| crystal | symmetry | case | method | remark | result |
|---|---|---|---|---|---|
| baddeleyite-type hafnia | - | selenium at the oxygen position, on the O site with 3 Hf neighbours at a mean 2.08 Å, net spin 1 μB at charge +1 and 0 μB at charge 0 | DFT-r2SCAN | it has rearranged away from the named sites; one charge is never the lowest (negative U); the host also self-traps holes; such barriers missed their lab check, and real ones can be far lower | classical hole trapping barrier from configuration-coordinate potential energy curves, defect charge 0 before capture 0.06 eV; Marcus barrier for hole capture in charge state 0 0.02 eV |
| interstitial O2 in a-InGaZnO with In:Ga:Zn = 3:1:1 | - | mean over sites beside voids, Fermi level at the conduction band minimum, against O2 gas | HISS | a learned potential made the glass; not checked against measurements, and a related check on crystals missed; without dispersion | formation energy at charge 0 0.87 eV; formation energy at charge -1 0.08 eV; formation energy at charge -2 -0.38 eV |
| Pca2₁ ZrO2 with 6.25% Gd on cation sites, compensated by vacancies on 1.56% of O sites | - | (111) film at 0% biaxial strain, one quasi-random Zr30Gd2O63 cell, uniform polarization reversal through the tetragonal structure | DFT-r2SCAN | the same calculation in r2SCAN+rVV10 missed its lab check; real films switch at far lower fields | intrinsic coercive field from max. dE/dP along the path, forward switching 5.8 MV/cm; intrinsic switching field from the maximum slope of the energy path, backward 4.7 MV/cm |
| rutile SnO2 | P42/mnm | Si on Sn's site, charge +1, spin 1/2, about C2v symmetry, nucleus: Sn with 6 O at 2.06 to 2.11 Å, 4.85 Å from the atom with the most spin | r2SCAN on HSE06 geometries | the isotropic part lacks core polarization | isotropic ¹¹⁹Sn hyperfine coupling constant A_iso 12.3 MHz; ¹¹⁹Sn dipolar hyperfine coupling T (A∥ = a_iso + 2T) 0.40 MHz |
| amorphous Ga-Zn oxide (Ga:Zn = 2:1) | - | H atom (neighbours Ga at 1.56 Å (which has 3 O), Zn at 1.95 Å (4 O); nearest O at 2.40 and 2.62 Å) at an O vacancy holding one H (charge 0; as H on metal; the missing O was bonded to 2 Ga and 1 Zn; nearest metals Zn at 1.6 Å, Ga at 1.9 Å, Ga at 2.2 Å, Zn at 3.3 Å and Zn at 3.6 Å) | LAK on r2SCAN geometries | a learned potential made the glass; this form is never the stable one in HSE06 | s-like net spin within the atom's PAW radius 0.002 electrons |
| isolated neutral S–Nb atom pair | - | lowest electronic state found, relative to the separate atoms | scalar-relativistic ωB97M-V | not checked against measurements | pair interaction energy at an interatomic distance of 1.8 Å -3.029 eV; pair interaction energy at an interatomic distance of 2 Å -5.012 eV |
| hydrogenated amorphous SiC with 42 atomic percent hydrogen (simulated as Si40C44H60) | - | reaction Si-CH3 + HF → Si-F + CH4 of one molecule with one Si-CH3 bond, at one 1.88 Å bond picked for a low transition state, with the attacked Si bonded to 2 C and 2 Si, and the leaving C to 3 H and 1 Si at angles of 108°, 109° and 114° to the bond, in the product | r2SCAN+rVV10 | the glass is a bond-switching model | net Bader charge of the silicon atom under attack 1.28 e; partial charge (Bader) on the molecule's F -0.88 e |
| polar orthorhombic (Pca21) Hf0.5Zr0.5O2 with In on 12.5% of the cation sites and compensating vacancies on 3.12% of the O sites | - | stress-free, one quasi-random Hf14Zr14In4O62 cell, uniform polarization reversal with oxygen crossing the cation planes, through Pbcm | r2SCAN+rVV10 | - | mean anion displacement between the two polarization states, relative to the cations 0.770 Å; anion effective charge Z_eff averaged over its displacement -2.01 e |
| Si(100)-(2×1), with one Cl on each dimer atom | - | etch step (*Si)2SiCl2 + Cl(g) → (*Si)SiCl3 + *Si• (Cl• breaking the Si-Si back bond; once the site has reacted with 1 Cl2), 1.18 nm² cell | r2SCAN+rVV10 | includes the strain of a crowded layer; the path was followed in a higher electronic state; without the halogen atom's spin-orbit coupling | difference in zero-point vibrational energy between the product and the separated reactants 0.04 eV |
| individual W atom on a substrate-free, vacancy-free h-BN single layer | - | - | HSE06+rVV10 on r2SCAN+rVV10 geometries | not checked against measurements; assumes that the spin changes freely | energy barrier for passing through the monolayer from the landing site 4.70 eV |
| gas-phase dissociative electron attachment e⁻ + RuCpH(CO) → RuCpH⁻ + CO | - | - | ωB97M-V//ωB97X-D3(BJ) | not checked against measurements; far from the other functionals; a ground state's spin is unsure | 0 K thermochemical limit for the reaction 1.41 eV |
| NiSi(010) (clean surface, Pnma indexing, b = shortest axis) | - | I atom (bonded to Si, and to Si of the surface) of intact adsorbed SiH2I2, coverage 0.89 per nm² | r2SCAN ΔSCF on r2SCAN+rVV10 geometries | not checked against measurements; the thin slab distorts; the surface is metastable, as it has a lower form; partly dissociated, with a bond stretched by over 18%; at best metastable, as a reacted form is lower | ΔE_B(I 3d5/2) relative to Si-bonded I in SiH2I2 gas with the surface's pre-adsorption work function added -2.03 eV; I 3d5/2 XPS shift due to initial-state effects, relative to Si-bound I in SiH2I2 vapor, after adding the work function of the surface without adsorbate 0.68 eV; final-state contribution to the I 3d5/2 core-level shift relative to I bonded to Si in gas-phase SiH2I2, with the work function of the adsorbate-free surface added -2.71 eV |